Compound, Symmetry, Method, Bulk modulus [GPa]
BaSrAs2, P-6m2, SevenNet-0 (machine-learned potential), 40